First-principles data

orthorhombic CuBiSF2 (Cmcm)
functional: r²SCAN
average volume per atom: 17.7 Å^3/atom

rhombohedral SrPdGa2 (R-3m), (11-20) surface plane, 10.8 Å thick
functional: r²SCAN
calculated band gap: 0.00 eV

trigonal Mg3Y3IrPt2 (P31m), neutral Ir interstitial (Ir_i), 27 atoms per supercell, pure elements as reference
functional: r2SCAN+rVV10
E_f: 1.88 eV

Pd2AuSn4 (R-3m), (10-11) surface, 3.7 Å film
functional: vdW-DF-cx
WF: 4.39 eV

tetragonal Pd2Al (I4/mmm), (110) surface plane, 14.5 Å thick
functional: r2SCAN+rVV10
density of states within about 0.2 eV of the Fermi energy: 0.337 states/eV per atom

NbPd6Zn (P4/mmm)
functional: r²SCAN
lattice parameter a: 3.927 angstrom
lattice parameter c: 7.733 angstrom

Cd5ZnS3Se3 (Pm), neutral Cd vacancy (site 4 of 5), 24-atom cell
functional: SG4
calculated largest spacing between adjacent energy levels near the Fermi level: 1.028 eV
calculated ε(lowest unoccupied) − ε(highest occupied): 0.000 eV

monoclinic HfGeN2O (Cc), (010) surface plane, 12.3 Å thick
functional: SG4
EA: 2.70 eV

GaAl4P4As (Imm2), (100) surface, 7.8 Å film
functional: N12-SX
VBM depth below vacuum: 6.01 eV

trigonal ordered WS0.5Se1.5 (P3m1), neutral W interstitial (W_i), 48 atoms per supercell, pure elements as reference
functional: r2SCAN+rVV10
E_f: 5.62 eV

beta-MoB2, N incorporated on the B sublattice (N_B) (site 2 of 2), 1 out of 16
functional: HSE06
remark: doubtful: it includes the strain energy of another functional's geometry
energy of substitution: 4.74 eV

orthorhombic CaMgS2 (Cmcm), (001) surface plane, 8.2 Å thick
functional: PBEsol
calculated band gap: 3.09 eV